Ga3In2ScN6 (P3m1, No. 156), Ge incorporated on the N sublattice (next to 3 Ga and 1 Sc), sublattice concentration 1/24 by HSE06 (remark: doubtful) => net μ_spin per cell 0.000 Bohr magnetons, maximum local spin moment 0.000 Bohr magnetons
LaOH (R-3m, No. 166), N incorporated on the O sublattice, sublattice concentration 1/8 by r2SCAN => net μ_spin per cell 1 Bohr magnetons, maximum local spin moment 0.711 Bohr magnetons
HfMnO4 (P2/c), neutral Mn vacancy, 24-atom cell by PBEsol (remark: not the ground state) => net μ_spin per cell 5 Bohr magnetons, maximum local spin moment 1.990 Bohr magnetons
V3SrO7 (Pmmn, No. 59), Nb incorporated on the vanadium sublattice (9-fold site), sublattice concentration 1/12 by r²SCAN+rVV10 => net μ_spin per cell 12 Bohr magnetons, maximum local spin moment 0.801 Bohr magnetons
Na2K2SSe (P4mm, No. 99), As incorporated on the S sublattice, sublattice concentration 1/4 by PBEsol => net μ_spin per cell 1 Bohr magnetons
spinel Ni2GeO4, Cr incorporated on the Ni sublattice, sublattice concentration 1/8 by r²SCAN+rVV10 (remark: doubtful: the moment doesn't fit the electron count, so bands are partly filled on this k-mesh) => net μ_spin per cell 16.48 Bohr magnetons, maximum local spin moment 2.713 Bohr magnetons
beta-Ge3N4, Zn incorporated on the Ge sublattice, sublattice concentration 1/18 by LDA (remark: doubtful: the moment doesn't fit the electron count, so bands are partly filled on this k-mesh) => net μ_spin per cell 1.131 Bohr magnetons, maximum local spin moment 0.219 Bohr magnetons
RhNaSe2 (R-3m, No. 166), neutral antisite Rh on the Se sublattice, simulation box of 28 atoms by r²SCAN+rVV10 => net μ_spin per cell 1 Bohr magnetons, maximum local spin moment 0.744 Bohr magnetons
NbLiO2 (P63/mmc, No. 194), Pb incorporated on the Nb sublattice, sublattice concentration 1/8 by vdW-DF2 (remark: doubtful: the moment doesn't fit the electron count, so bands are partly filled on this k-mesh) => net μ_spin per cell 0.872 Bohr magnetons, maximum local spin moment 0.152 Bohr magnetons
Al2Fe3Si3 (P-1, No. 2), Te incorporated on the Al sublattice (13-fold site), sublattice concentration 1/8 by PBEsol+U => net μ_spin per cell 15 Bohr magnetons, maximum local spin moment 1.882 Bohr magnetons
thortveitite-type Ca2As2O7 (C2/m), H substituting for O (site 1 of 3), 1 in 21 by PBEsol => net μ_spin per cell 1 Bohr magnetons, maximum local spin moment 0.082 Bohr magnetons
ScSbO4 (I41md, No. 109), Ge incorporated on the Sb sublattice, sublattice concentration 1/4 by mBJ => net μ_spin per cell 1 Bohr magnetons, maximum local spin moment 0.415 Bohr magnetons
Sn4ZrS7Se3 (P3m1, No. 156), I incorporated on the Se sublattice (site 1 of 3), sublattice concentration 1/9 by LDA (remark: doubtful) => net μ_spin per cell 0.000 Bohr magnetons, maximum local spin moment 0.000 Bohr magnetons
Li3NbO4 (P2/c), Zn substituting for Li (site 2 of 3), 1 in 12 by r2SCAN => net μ_spin per cell 1 Bohr magnetons, maximum local spin moment 0.499 Bohr magnetons
InAg2NaCl6 (R3, No. 146), Sn incorporated on the In sublattice, sublattice concentration 1/4 by LDA => net μ_spin per cell 0.954 Bohr magnetons, maximum local spin moment 0.332 Bohr magnetons
MgS2O7 (P-1), Au substituting for Mg (site 1 of 2), 1 in 4 by PBEsol => net μ_spin per cell 1 Bohr magnetons, maximum local spin moment 0.555 Bohr magnetons